Computed values

r²SCAN gives the 30-degree Shockley partial in silicon (Si) (Fd-3m) (Burgers vector 1/6⟨112⟩, line along ⟨110⟩, glide plane (111), core structure: glide set, with its core atoms paired along the line, dipole array with cores 18 Å apart) (remark: not checked against measurements) a d_min(Si-Si) at the core of 2.31 Å and a largest Si–Si bond distance in the core region of 2.46 Å.